Simulation summary

r2SCAN predicts that a Ga atom (with a share of the trapped electrons; neighbours O at 1.88, 1.91 and 2.15 Å; nearest metal Zn at 2.43 Å; 2.56 Å from the defect) at interstitial H (charge -1; as a hydroxyl; nearest metals In at 2.5 Å, Ga at 2.6 Å, Ga at 2.7 Å, In at 2.8 Å and Ga at 2.9 Å) in amorphous InGaZnO4 (remark: not checked against measurements; a learned potential made the glass; metals trap two of the electrons, and in HSE06 such forms are almost never as stable as charge +1; without the cell's charged background, about 0.2 eV higher per unit of positive charge; with the core hole its sign may differ) has a Ga 1s XPS binding energy shift (initial-state approximation) referenced to the mean of all Ga sites in the defect-free film of 0.25 eV and an initial-state chemical shift of the Ga 1s XPS binding energy from the same atom's defect-free value of 0.31 eV.